Computed values

At the RPBE on r2SCAN geometries level, aluminum impurity atoms dissolved in cubic W (Pm3̄n) (remark: the same calculation in r2SCAN missed its lab check on differences between solutes) shows an equilibrium vacancy-mechanism diffusion activation energy Q, measured from its lowest-energy site of 6.05 eV.
According to optB86b-vdW on r2SCAN geometries, dissolved Al in Nb (Im-3m) (remark: the same calculation in r2SCAN missed its lab check on differences between solutes) has an equilibrium vacancy-mechanism diffusion activation energy Q, measured from its lowest-energy site of 3.25 eV.